Simulation summary

[r2SCAN] cubic Nb3Al [Pm-3n, No. 223], freestanding (111) thin film (t = 0.64 nm), 9 atomic layers, both faces Al-terminated, 300 K, current along [1-21] (remark: not checked against measurements): ballistic conductance per unit width for a Fermi level shift of -0.2 eV = 3.60 G₀/nm, ballistic conductance per unit width for a Fermi level shift of -0.1 eV = 3.32 G₀/nm, ballistic conductance per unit width for a Fermi level shift of +0.1 eV = 2.44 G₀/nm, ballistic conductance per unit width for a Fermi level shift of +0.2 eV = 2.28 G₀/nm
[RPBE on rescaled PBEsol geometries] Ni [Fm-3m], free-standing 1.4 nm thick (111) film, 7 atomic layers, 300 K, current along [1-21] (remark: not checked against measurements): conductance per unit width in the ballistic limit = 26.7 G₀/nm, ballistic electrical conductance divided by cross-section area = 1.44 ×10¹⁵ S/m², ballistic G/A as a fraction of the bulk value = 0.832, conductivity relative to bulk at the same constant relaxation time = 0.862, relative contribution of the majority spin channel to the total ballistic conductance = 33 %
[PBEsol + non-self-consistent spin-orbit coupling on rescaled r²SCAN geometries] cubic Au [Fm-3m, No. 225], freestanding (111) thin film (t = 1.19 nm), 5 atomic layers, with 6.8 N atoms/nm² adsorbed in an ordered layer on the top face, 300 K, current along [1-21] (remark: not checked against measurements): conductance per unit width in the ballistic limit = 8.77 G₀/nm, ballistic electrical conductance divided by cross-section area = 0.577 ×10¹⁵ S/m², ballistic G/A as a fraction of the bulk value = 0.653, conductivity relative to bulk at the same constant relaxation time = 0.416, G_bal/G_bal,clean along the same crystal direction = 0.657
[PBEsol on rescaled r²SCAN geometries] TaSi2 [P6222], free-standing 1.75 nm thick (0001) film, 8 atomic layers, 300 K, current along [11-20] (remark: not checked against measurements): conductance per unit width in the ballistic limit = 10.7 G₀/nm, ballistic electrical conductance divided by cross-section area = 0.477 ×10¹⁵ S/m², ballistic G/A as a fraction of the bulk value = 1.27, conductivity relative to bulk at the same constant relaxation time = 0.974
[PBEsol on rescaled r²SCAN geometries] CoSi [P213], free-standing 0.76 nm thick (111) film, 12 atomic layers, unlike faces with the top one Co-terminated and cut 0.71 Å above the next Si layer, with 3 Cl atoms/nm² adsorbed in an ordered layer on the top face, 300 K, current along [1-21] (remark: not checked against measurements; functionals differ widely on its moments): ballistic conductance per unit width for a Fermi level shift of -0.2 eV = 2.67 G₀/nm, ballistic conductance per unit width for a Fermi level shift of -0.1 eV = 2.91 G₀/nm, ballistic conductance per unit width for a Fermi level shift of +0.1 eV = 2.15 G₀/nm, ballistic conductance per unit width for a Fermi level shift of +0.2 eV = 2.64 G₀/nm
[r2SCAN] cubic OsAl [Pm-3m, No. 221], freestanding (110) thin film (t = 0.21 nm), 1 atomic layer, 300 K, current along [001] (remark: not checked against measurements; the relaxation wasn't fully converged; magnetic here, unlike the bulk, perhaps spuriously): ballistic conductance per unit width for a Fermi level shift of -0.2 eV = 4.48 G₀/nm, ballistic conductance per unit width for a Fermi level shift of -0.1 eV = 4.03 G₀/nm, ballistic conductance per unit width for a Fermi level shift of +0.1 eV = 3.12 G₀/nm, ballistic conductance per unit width for a Fermi level shift of +0.2 eV = 3.06 G₀/nm
[RPBE on rescaled r²SCAN geometries] tetragonal NbP [I4_1md, No. 109], freestanding (100) thin film (t = 0.67 nm), 4 atomic layers, with 2.6 H atoms/nm² adsorbed in an ordered layer on the top face, 300 K, current along [010] (remark: not checked against measurements): conductance per unit width in the ballistic limit = 3.44 G₀/nm, ballistic electrical conductance divided by cross-section area = 0.396 ×10¹⁵ S/m², ballistic G/A as a fraction of the bulk value = 6.39, conductivity relative to bulk at the same constant relaxation time = 3.09, G_bal/G_bal,clean along the same crystal direction = 0.842
[PBEsol on rescaled r²SCAN geometries] orthorhombic NiSi [Pnma, No. 62], freestanding (001) thin film (t = 1.11 nm), 16 atomic layers, both faces Si-terminated and cut 0.59 Å above the next Ni layer, with 5.9 Cl atoms/nm² adsorbed in an ordered layer on the top face, 300 K, current along [010] (remark: not checked against measurements): ballistic conductance per unit width for a Fermi level shift of -0.2 eV = 7.68 G₀/nm, ballistic conductance per unit width for a Fermi level shift of -0.1 eV = 8.28 G₀/nm, ballistic conductance per unit width for a Fermi level shift of +0.1 eV = 7.80 G₀/nm, ballistic conductance per unit width for a Fermi level shift of +0.2 eV = 7.46 G₀/nm
[PBEsol on rescaled r²SCAN geometries] tetragonal Ta2Si [I4/mcm, No. 140], freestanding (101) thin film (t = 0.39 nm), 6 atomic layers, both faces Ta-terminated and cut 0.34 Å above the next Si layer, 300 K, current along [1-1-1] (remark: not checked against measurements): conductance per unit width in the ballistic limit = 2.69 G₀/nm, ballistic electrical conductance divided by cross-section area = 0.534 ×10¹⁵ S/m², ballistic G/A as a fraction of the bulk value = 1.21, conductivity relative to bulk at the same constant relaxation time = 0.862
[RPBE on rescaled r²SCAN geometries] cubic ScAl [Pm-3m, No. 221], freestanding (110) thin film (t = 0.95 nm), 4 atomic layers, 300 K, current along [001] (remark: not checked against measurements): ballistic conductance per unit width for a Fermi level shift of -0.2 eV = 3.68 G₀/nm, ballistic conductance per unit width for a Fermi level shift of -0.1 eV = 4.74 G₀/nm, ballistic conductance per unit width for a Fermi level shift of +0.1 eV = 5.44 G₀/nm, ballistic conductance per unit width for a Fermi level shift of +0.2 eV = 5.97 G₀/nm
[PBEsol + non-self-consistent spin-orbit coupling on rescaled r²SCAN geometries] hexagonal TaN [P-6m2, No. 187], freestanding (0001) thin film (t = 1.3 nm), 9 atomic layers, both faces Ta-terminated, with 6.7 O atoms/nm² adsorbed in an ordered layer on the top face, 300 K, current along [1-100] (remark: not checked against measurements; a slightly lower magnetic state may exist): conductance per unit width in the ballistic limit = 7.07 G₀/nm, ballistic electrical conductance divided by cross-section area = 0.424 ×10¹⁵ S/m², ballistic G/A as a fraction of the bulk value = 22.4, conductivity relative to bulk at the same constant relaxation time = 22.2
[r2SCAN] IrSi [Pnma], free-standing 1.94 nm thick (100) film, 21 atomic layers, both faces Si-terminated and cut 1.00 Å above the next Ir layer, 300 K, current along [010] (remark: not checked against measurements): ballistic conductance per unit width for a Fermi level shift of -0.2 eV = 15.4 G₀/nm, ballistic conductance per unit width for a Fermi level shift of -0.1 eV = 16.3 G₀/nm, ballistic conductance per unit width for a Fermi level shift of +0.1 eV = 14.6 G₀/nm, ballistic conductance per unit width for a Fermi level shift of +0.2 eV = 14.3 G₀/nm
[r2SCAN] tetragonal Al3Hf [I4/mmm, No. 139], freestanding (101) thin film (t = 1.16 nm), D022 structure, 13 atomic layers, both faces Al-terminated and cut 0.90 Å above the next Al layer, 300 K, current along [010] (remark: not checked against measurements; partly reconstructed from the ideal cut): conductance per unit width in the ballistic limit = 5.76 G₀/nm, ballistic electrical conductance divided by cross-section area = 0.383 ×10¹⁵ S/m², ballistic G/A as a fraction of the bulk value = 0.735, conductivity relative to bulk at the same constant relaxation time = 0.617
[RPBE on rescaled r²SCAN geometries] tetragonal NbAs [I4_1md, No. 109], freestanding (100) thin film (t = 1.73 nm), 10 atomic layers, 300 K, current along [001] (remark: not checked against measurements; functionals differ widely on its moments; very sensitive to the Fermi level): ballistic conductance per unit width for a Fermi level shift of -0.2 eV = 2.88 G₀/nm, ballistic conductance per unit width for a Fermi level shift of -0.1 eV = 2.11 G₀/nm, ballistic conductance per unit width for a Fermi level shift of +0.1 eV = 3.21 G₀/nm, ballistic conductance per unit width for a Fermi level shift of +0.2 eV = 3.38 G₀/nm
[PBEsol + non-self-consistent spin-orbit coupling on rescaled r²SCAN geometries] hexagonal MoP [P-6m2, No. 187], freestanding (0001) thin film (t = 3.02 nm), 19 atomic layers, both faces Mo-terminated, with 5.5 H atoms/nm² adsorbed in an ordered layer on the top face, 300 K, current along [11-20] (remark: not checked against measurements): ballistic conductance per unit width for a Fermi level shift of -0.2 eV = 20.5 G₀/nm, ballistic conductance per unit width for a Fermi level shift of -0.1 eV = 21.1 G₀/nm, ballistic conductance per unit width for a Fermi level shift of +0.1 eV = 20.0 G₀/nm, ballistic conductance per unit width for a Fermi level shift of +0.2 eV = 19.0 G₀/nm
[PBEsol on rescaled r²SCAN geometries] Ag [Fm-3m], free-standing 1.19 nm thick (111) film, 5 atomic layers, with 6.9 F atoms/nm² adsorbed in an ordered layer on the top face, 300 K, current along [10-1] (remark: not checked against measurements): ballistic conductance per unit width for a Fermi level shift of -0.2 eV = 10.1 G₀/nm, ballistic conductance per unit width for a Fermi level shift of -0.1 eV = 9.81 G₀/nm, ballistic conductance per unit width for a Fermi level shift of +0.1 eV = 9.51 G₀/nm, ballistic conductance per unit width for a Fermi level shift of +0.2 eV = 9.88 G₀/nm
[PBEsol on rescaled r²SCAN geometries] tetragonal Al3Ti [I4/mmm, No. 139], freestanding (112) thin film (t = 2.28 nm), D022 structure, 10 atomic layers, 300 K, current along [1-10] (remark: not checked against measurements; functionals differ widely on its moments): conductance per unit width in the ballistic limit = 9.05 G₀/nm, ballistic electrical conductance divided by cross-section area = 0.307 ×10¹⁵ S/m², ballistic G/A as a fraction of the bulk value = 0.627, conductivity relative to bulk at the same constant relaxation time = 0.359
[PBEsol on rescaled r²SCAN geometries] tetragonal Pt2Si [I4/mmm, No. 139], freestanding (001) thin film (t = 3.08 nm), 21 atomic layers, both faces Si-terminated, 300 K, current along [010] (remark: not checked against measurements): conductance per unit width in the ballistic limit = 14.7 G₀/nm, ballistic electrical conductance divided by cross-section area = 0.371 ×10¹⁵ S/m², ballistic G/A as a fraction of the bulk value = 0.742, conductivity relative to bulk at the same constant relaxation time = 0.521
[PBEsol + non-self-consistent spin-orbit coupling on rescaled r²SCAN geometries] cubic PtAl2 [Fm-3m, No. 225], freestanding (110) thin film (t = 0.63 nm), 3 atomic layers, 300 K, current along [001] (remark: not checked against measurements): conductance per unit width in the ballistic limit = 5.15 G₀/nm, ballistic electrical conductance divided by cross-section area = 0.638 ×10¹⁵ S/m², ballistic G/A as a fraction of the bulk value = 0.733, conductivity relative to bulk at the same constant relaxation time = 0.395
[PBEsol + non-self-consistent spin-orbit coupling on rescaled r²SCAN geometries] trigonal Pt2Al3 [P-3m1, No. 164], freestanding (01-12) thin film (t = 0.85 nm), 12 atomic layers, 300 K, current along [01-1-1] (remark: not checked against measurements): ballistic conductance per unit width for a Fermi level shift of -0.2 eV = 3.54 G₀/nm, ballistic conductance per unit width for a Fermi level shift of -0.1 eV = 3.30 G₀/nm, ballistic conductance per unit width for a Fermi level shift of +0.1 eV = 2.73 G₀/nm, ballistic conductance per unit width for a Fermi level shift of +0.2 eV = 2.28 G₀/nm
[RPBE on rescaled PBEsol geometries] cubic Co [Fm-3m, No. 225], freestanding (110) thin film (t = 1.1 nm), 9 atomic layers, 300 K, current along [001] (remark: not checked against measurements; a lower magnetic state may have been missed): conductance per unit width in the ballistic limit = 19.3 G₀/nm, ballistic electrical conductance divided by cross-section area = 1.32 ×10¹⁵ S/m², ballistic G/A as a fraction of the bulk value = 0.805, conductivity relative to bulk at the same constant relaxation time = 0.725, relative contribution of the majority spin channel to the total ballistic conductance = 34 %
[PBEsol on rescaled r²SCAN geometries] Re [P63/mmc], free-standing 4.02 nm thick (0001) film, 18 atomic layers, 300 K, current along [1-100] (remark: not checked against measurements; a lower magnetic state may have been missed): ballistic conductance per unit width for a Fermi level shift of -0.2 eV = 64.1 G₀/nm, ballistic conductance per unit width for a Fermi level shift of -0.1 eV = 58.6 G₀/nm, ballistic conductance per unit width for a Fermi level shift of +0.1 eV = 52.7 G₀/nm, ballistic conductance per unit width for a Fermi level shift of +0.2 eV = 53.5 G₀/nm
[RPBE on rescaled r²SCAN geometries] tetragonal MoSi2 [I4/mmm, No. 139], freestanding (110) thin film (t = 1.13 nm), 5 atomic layers, with 5.6 Cl atoms/nm² adsorbed in an ordered layer on the top face, 300 K, current along [1-1-1] (remark: not checked against measurements): conductance per unit width in the ballistic limit = 5.67 G₀/nm, ballistic electrical conductance divided by cross-section area = 0.385 ×10¹⁵ S/m², ballistic G/A as a fraction of the bulk value = 2.65, conductivity relative to bulk at the same constant relaxation time = 1.61, G_bal/G_bal,clean along the same crystal direction = 1.18
[RPBE on rescaled r²SCAN geometries] tetragonal Ru2Al3 [I4/mmm, No. 139], freestanding (110) thin film (t = 1.09 nm), 5 atomic layers, 300 K, current along [1-10] (remark: not checked against measurements): conductance per unit width in the ballistic limit = 6.67 G₀/nm, ballistic electrical conductance divided by cross-section area = 0.469 ×10¹⁵ S/m², ballistic G/A as a fraction of the bulk value = 0.937, conductivity relative to bulk at the same constant relaxation time = 0.657
[PBEsol on rescaled r²SCAN geometries] Al3Ir [P63/mmc], free-standing 0.39 nm thick (0001) film, 3 atomic layers, both faces Al-terminated and cut 1.32 Å above the next Al/Ir layer, 300 K, current along [11-20] (remark: not checked against measurements; very sensitive to the Fermi level; run without spin, though it may be magnetic): conductance per unit width in the ballistic limit = 3.59 G₀/nm, ballistic electrical conductance divided by cross-section area = 0.720 ×10¹⁵ S/m², ballistic G/A as a fraction of the bulk value = 2.68, conductivity relative to bulk at the same constant relaxation time = 1.31
[RPBE on rescaled r²SCAN geometries] tetragonal Al3Zr [I4/mmm, No. 139], freestanding (001) thin film (t = 3.66 nm), D023 structure, 25 atomic layers, both faces Al-terminated and cut 2.14 Å above the next Al/Zr layer, 300 K, current along [010] (remark: not checked against measurements): ballistic conductance per unit width for a Fermi level shift of -0.2 eV = 18.9 G₀/nm, ballistic conductance per unit width for a Fermi level shift of -0.1 eV = 20.2 G₀/nm, ballistic conductance per unit width for a Fermi level shift of +0.1 eV = 21.5 G₀/nm, ballistic conductance per unit width for a Fermi level shift of +0.2 eV = 23.6 G₀/nm
[RPBE on rescaled r²SCAN geometries] hexagonal Os [P6_3/mmc, No. 194], freestanding (0001) thin film (t = 1.08 nm), 5 atomic layers, with 7.7 O atoms/nm² adsorbed in an ordered layer on the top face, 300 K, current along [1-100] (remark: not checked against measurements): conductance per unit width in the ballistic limit = 16.5 G₀/nm, ballistic electrical conductance divided by cross-section area = 1.18 ×10¹⁵ S/m², ballistic G/A as a fraction of the bulk value = 1.05, conductivity relative to bulk at the same constant relaxation time = 0.745, G_bal/G_bal,clean along the same crystal direction = 0.763
[RPBE on rescaled r²SCAN geometries] orthorhombic ZrSi2 [Cmcm, No. 63], freestanding (001) thin film (t = 1.83 nm), 10 atomic layers, 300 K, current along [1-10] (remark: not checked against measurements): ballistic conductance per unit width for a Fermi level shift of -0.2 eV = 6.21 G₀/nm, ballistic conductance per unit width for a Fermi level shift of -0.1 eV = 5.75 G₀/nm, ballistic conductance per unit width for a Fermi level shift of +0.1 eV = 2.54 G₀/nm, ballistic conductance per unit width for a Fermi level shift of +0.2 eV = 1.86 G₀/nm
[PBEsol on rescaled r²SCAN geometries] hexagonal WC [P-6m2, No. 187], freestanding (0001) thin film (t = 1.28 nm), 9 atomic layers, both faces W-terminated, with 6.8 N atoms/nm² adsorbed in an ordered layer on the top face, 300 K, current along [1-100] (remark: not checked against measurements): ballistic conductance per unit width for a Fermi level shift of -0.2 eV = 7.95 G₀/nm, ballistic conductance per unit width for a Fermi level shift of -0.1 eV = 7.92 G₀/nm, ballistic conductance per unit width for a Fermi level shift of +0.1 eV = 7.33 G₀/nm, ballistic conductance per unit width for a Fermi level shift of +0.2 eV = 6.17 G₀/nm
[r2SCAN] Os2Al3 [I4/mmm], free-standing 1.1 nm thick (110) film, 5 atomic layers, 300 K, current along [1-1-1] (remark: not checked against measurements): conductance per unit width in the ballistic limit = 6.84 G₀/nm, ballistic electrical conductance divided by cross-section area = 0.483 ×10¹⁵ S/m², ballistic G/A as a fraction of the bulk value = 1.61, conductivity relative to bulk at the same constant relaxation time = 1.18
[RPBE on rescaled r²SCAN geometries] cubic OsSi [Pm-3m, No. 221], freestanding (110) thin film (t = 1.25 nm), 6 atomic layers, 300 K, current along [001] (remark: not checked against measurements): conductance per unit width in the ballistic limit = 10.7 G₀/nm, ballistic electrical conductance divided by cross-section area = 0.658 ×10¹⁵ S/m², ballistic G/A as a fraction of the bulk value = 1.44, conductivity relative to bulk at the same constant relaxation time = 0.874
[PBEsol + non-self-consistent spin-orbit coupling on rescaled r²SCAN geometries] cubic HfN [Fm-3m, No. 225], freestanding (110) thin film (t = 0.64 nm), 4 atomic layers, 300 K, current along [001] (remark: not checked against measurements; functionals differ widely on its moments; very sensitive to the Fermi level; run without spin, though it may be magnetic): ballistic conductance per unit width for a Fermi level shift of -0.2 eV = 4.00 G₀/nm, ballistic conductance per unit width for a Fermi level shift of -0.1 eV = 3.60 G₀/nm, ballistic conductance per unit width for a Fermi level shift of +0.1 eV = 5.67 G₀/nm, ballistic conductance per unit width for a Fermi level shift of +0.2 eV = 6.22 G₀/nm